Calculated properties

With HSE06, we obtain for a defect pair of a vacant boron site and a substitutional sulfur impurity at the nitrogen site in boron nitride [F-43m, No. 216] (charge +1, spin 1/2, about Cs symmetry, nucleus: B with 3 N at 1.53 to 1.55 Å and 1 S at 1.88 Å, 3.1 Å from the atom with the most spin, mean of 2 alike) (remark: may be spin-contaminated; in a test radical the isotropic part was over 25% off the all-electron value) an A(¹¹B) principal value (smallest in magnitude) of 7.22 MHz, a ¹¹B principal hyperfine component A2 (intermediate in magnitude) of 9.17 MHz, a principal ¹¹B hyperfine coupling constant with the largest absolute value of 21.6 MHz and a core polarisation term of the ¹¹B isotropic HFCC of -4.95 MHz. Calculations on a defect pair of a substitutional magnesium impurity at the silicon site and a substitutional boron impurity at the carbon site in 4H-silicon carbide (4H polytype, charge -2, spin 1/2, on the quasi-cubic site of C and the quasi-cubic site of Si, about C3v symmetry, nucleus: B with 3 Si at 1.89 to 1.90 Å and 1 Mg at 2.21 Å, part of the defect and with the most spin) with HSE06 (remark: in a test radical the isotropic part was over 25% off the all-electron value) yield an A(¹¹B) principal value (smallest in magnitude) of 3.73 MHz, a ¹¹B principal hyperfine component A2 (intermediate in magnitude) of 3.73 MHz, a principal ¹¹B hyperfine coupling constant with the largest absolute value of 104 MHz and a core polarisation term of the ¹¹B isotropic HFCC of -44.2 MHz.